Calculated properties

PBEsol predicts that Al$_{2}$In$_{3}$P$_{2}$As$_{3}$ (space group R3m, no. 160) has an average volume per atom of 25 Å^3/atom.